Computed values

| Compound | Symmetry | Case | Method | Remark | Cell parameter a [Å] | b [Å] | Lattice parameter c [Å] | ρ$_{calc}$ [g/cm3] | Nearest-neighbor distance averaged over all atoms [Å] | Shortest Ti–neighbor distance in the first coordination shell [Å] |
|---|---|---|---|---|---|---|---|---|---|---|
| orthorhombic Ag$_{8}$VTi$_{5}$ | Cmmm | -2.4% biaxial strain parallel to (001) | DFT (PBEsol) | not the ground state | 4.521 | 20.75 | 4.699 | 8.686 | 2.690 | 2.677 |